DFT results

Q: What does HSE06+D3(BJ) give for In4SeS3 in Cm (+1% biaxial strain in the (100) plane) (remark: without LO-TO splitting)?
A: The highest-frequency Γ mode without LO–TO splitting is 316 cm^-1.

Q: What does PET-OMat-S (machine-learned potential) give for Mg2Cd3HgS6 in P3m1 (remark: without LO-TO splitting)?
A: The highest-frequency Γ mode without LO–TO splitting is 359 cm^-1.

Task: estimate the SevenNet-l3i5 (machine-learned potential) result for GaB2P2Sb in P3m1 (remark: without LO-TO splitting).
Answer: highest-frequency Γ mode without LO–TO splitting 646 cm^-1

Q: What does DFT (PBEsol) give for LiLuS2 in P-3m1 (remark: without LO-TO splitting)?
A: The highest-frequency Γ mode without LO–TO splitting is 366 cm^-1.